LAK on r²SCAN geometries run on amorphous phase of InGaZnO4 (3 K/ps quench), O atom (bonded to 2 In, 1 Ga and 1 Zn at 1.87 to 2.52 Å), non-defective cell, melt-quench realization 4 (remark: such values missed their lab check; a learned potential made the glass) finished: ¹⁷O NMR quadrupolar coupling parameter C_Q = -2.47 MHz